Computed values

r²SCAN+rVV10 predicts that Y3ZnTe2 (space group #71) has a plasma frequency of 2.90 eV, a rms Fermi velocity of 4.36 ×10⁵ m/s, a resistivity times mean free path of 26.4 ×10⁻¹⁶ Ω m², a lowest plasma frequency of 2.53 eV, a highest plasma frequency of 3.35 eV and a resistivity times mean free path along best axis of 19.9 ×10⁻¹⁶ Ω m².

r2SCAN gives PdTeSe (space group #31) a resistivity times mean free path along worst axis of 35.2 ×10⁻¹⁶ Ω m².

r2SCAN gives LaSc3Ag4 (space group P4/mmm) a bulk modulus of 76 GPa.

r2SCAN predicts that ZrCrAl6 (space group #123) has a magnetisation of 0.22 T and a spin polarisation at Fermi level of -29 %.

r2SCAN predicts that Yb6Mn23 (space group #225) has a net magnetic moment of 1.07 μB/atom.

r2SCAN gives Nb3As (space group P42/n) a states at the Fermi level of 0.60 per eV per atom.

r2SCAN gives Mg2PdZn (space group #63) a states at the Fermi level per eV per atom of its element (Pd 4d) of 0.12 and a states at the Fermi level per eV per atom of its element (Zn 3d) of 0.007.

r2SCAN gives Sr2Ni5Cu5 (space group #47) a bulk modulus of 113 GPa.

r2SCAN predicts that RbB3H8 (space group #63) has an energy above hull of 49 meV/atom, a cohesive energy of 3.44 eV/atom and a density of 1.68 g/cm³.

r2SCAN gives CsPO2S (space group #14) a distance to the next valence band of 0.00 eV.

r²SCAN+rVV10 gives Ba12Sb5P2 (space group #12) a field gradient Vzz (P) of 1.48 ×10²¹ V/m² and a field gradient's asymmetry (P) of 0.61.

r²SCAN+U shifted to the HSE06 gap gives BiCr2TaO8 (space group Cmmm) a refractive index at 589 nm (along a) of 2.85, a refractive index at 589 nm (along b) of 2.35 and a refractive index at 589 nm (along c) of 2.96.